Computed values

Compound  Space group  Theory  Computed band gap [eV]
TiGe2O6  C222  r2SCAN  4.70